Calculated properties

H2S/Si(100)-(2×1)-Br (one Br bonded to each dimer atom) (coverage 0.85 per nm², intact) was studied in r2SCAN+rVV10 (remark: not checked against measurements), where its adsorption energy (negative if bound) equals -0.20 eV.
Within DFT-LDA, wurtzite GaN with Y on 16.7% of the cation sites (stress-free, one quasi-random Ga40Y8N48 cell, single domain) (remark: not checked against measurements) is found to have an elastic constant C11 of 290 GPa, an elastic constant C12 of 137 GPa, an elastic constant C13 of 119 GPa, an elastic constant C33 of 284 GPa and an elastic constant C44 of 75 GPa.
Si_i diffusion in WN [#221] was studied in r2SCAN meta-GGA (remark: a structure wasn't relaxed in its final electronic state), where its Bader charge of Si (at the transition state) equals -0.15 e, its magnetic moment of Si (at the transition state) equals 0.0 μB, its relaxation volume (at the transition state) equals 16.2 Å³, its shortest Si-W distance (at the transition state) equals 2.28 Å and its shortest Si-N distance (at the transition state) equals 2.86 Å.
Within r2SCAN+rVV10, the reaction O-GaMe2* + H2O → O-GaMe(OH)* + CH4 (co-reactant's ligand exchange; following O-H* + GaMe3 → O-GaMe2* + CH4; the grafted Ga is bonded to one O and one OH of the surface) on hydroxylated rutile SnO2(110), with 4.7 terminal OH and 4.7 bridging OH per nm² (1.29 nm² cell) (remark: sensitive to the slab's thickness) is found to have a zero-point correction to the activation barrier (from the adsorbed state) of -0.14 eV, a zero-point correction to the transition-state energy (relative to the separated reactants) of -0.05 eV, a zero-point correction to the adsorption energy before reaction of 0.09 eV and a zero-point correction to the reaction energy (from the separated reactants to the separated products) of -0.03 eV.
Within r2SCAN+rVV10, a slab model of the monoclinic HfO2 (-101) surface (P21/c, free-standing, 5 cation layers) (bare) (remark: not checked against measurements) is found to have a surface energy (mean of both faces) of 1.85 J/m2, an energy relative to the bulk monoclinic (P21/c) phase of 801.2 meV per cation and a magnitude of the difference between its faces' vacuum levels of 0.00 eV.
An unsupported (0001) film with a thickness of 0.85 nm, made of Ru [#194] (4 atomic layers) was studied in PBEsol + non-self-consistent spin-orbit coupling on rescaled r2SCAN geometries, where its density of states at the Fermi level equals 1.25 states/(eV atom).
Within PBEsol + Boltzmann transport, bcc W(100) roughened by 0.75 monolayer of its own atoms on random lattice sites (mean of 2 samples, 161 Å² surface cell) (remark: the same calculation in r2SCAN missed its lab check; the bare face reconstructs in this cell) is found to have a diffuseness 1 - p of electron scattering (share of drift momentum lost, 0 if specular) of 0.762 and an added resistivity times thickness per surface of a thick film of 13.19 μΩ cm nm.
Within scalar-relativistic PBE0, an isolated neutral Co–Ag atom pair (lowest electronic state found, relative to the separate atoms) (remark: not checked against measurements) is found to have an interaction energy (2.2 Å apart) of -1.022 eV.
Within r2SCAN meta-GGA, grain-boundary S in fcc Cu (Σ27 symmetric tilt, (115) plane, [1-10] axis) (one solute atom per 1.00 nm²) (remark: not checked against measurements; the fracture surfaces are metastable) is found to have a free-surface segregation energy from a substitutional site in bulk Cu (negative if bound) (solute at its most stable site on either fracture surface) of -2.80 eV.
A Ga atom (bonded to 4 O at 1.80 to 1.87 Å) (the higher in coupling of 2 such) in amorphous ternary oxide containing gallium and zinc in a mole ratio of 2 to 1 (defect-free, quenched sample 1) was studied in r2SCAN meta-GGA (remark: such values missed their lab check; a learned potential made the glass), where its quadrupole coupling C_Q of ⁷¹Ga equals 16.3 MHz and its field-gradient asymmetry η equals 0.80.
Within RPBE, F at an interstitial site of the Σ5(310)[001] STGB in Al3Sc (L12 structure) (0.95 solute atoms per nm²) (remark: not checked against measurements) is found to have a segregation energy from the same sort of site in bulk Al3Sc (negative if bound) (most stable site) of -1.30 eV.
the Ge–Si bond-breaking reaction of the SiGe model cluster GeH2(SiH3)-SiH3 with HO2⁻ (O–O bond retained) in water (3 further explicit waters, etchant at 1 mol/L, direct path with no adduct) was studied in r2SCAN-D4/SMD//B3LYP-D4 (remark: this method missed its lab check; no saddle was found, so a constrained structure stands in for it), where its Gibbs energy of the first transition state relative to the separated reactants (Ge-O forms and Ge-Si breaks, 25 °C) equals 124.1 kJ/mol.